Calculated properties

Calculations on a C atom (bonded to 3 H and N; C-N 1.45 Å; one of 2 alike) of intact adsorbed SiMe2(NMe2)2 on Ru(0001)-(2×2) with 0.25 ML of O in hcp sites (areal coverage of 0.99 per square nanometer) with r²SCAN ΔSCF on r²SCAN+rVV10 geometries (remark: not checked against measurements) yield an initial-state part of the C 1s shift (relative to C bonded to 3 H and N in gaseous SiMe2(NMe2)2, after adding the adsorbate-free surface's work function) of 1.56 eV. With r²SCAN ΔSCF on r²SCAN+rVV10 geometries, we obtain for a C atom (in C2F3O2; bonded to 2 O and C) of the adsorbed product of the step OH* + CF3COOH → O2CCF3* + H2O on α-cristobalite SiO₂ (101) with silanol number αOH = 4.9 nm⁻² (single silanols) (areal coverage of 0.61 per square nanometer) (remark: not checked against measurements; the product may have lower forms) a ΔBE_initial-state(C 1s) vs. C bonded to 2 O and C in CF₃COOH(g) of 0.34 eV. With r²SCAN ΔSCF on r²SCAN+rVV10 geometries, we obtain for a C atom (bonded to H and 2 C; one of 4 alike) of intact adsorbed CoCp2 on bare, unpassivated (001) surface of the C54 polymorph of TiSi₂ (areal coverage of 0.64 per square nanometer) (remark: not checked against measurements; the thin slab distorts; the surface is metastable, as it has a lower form; partly dissociated, with a bond stretched by over 18%) a C 1s BE shift due to initial-state effects, relative to C with bonds to 4 H in CH₄ vapor, with the adsorbate-free surface's WF added of 0.51 eV. With r²SCAN ΔSCF, we obtain for substitutional carbon on the aluminum site paired with an oxygen monovacancy in α-Al₂O₃ (charge +3, atom: C with 3 O at 1.29 to 1.30 Å, part of the defect) (remark: such values missed their lab check) an initial-state term of ΔEB(C 1s) (reference: C on the Al site, defect charge +1) of 0.50 eV.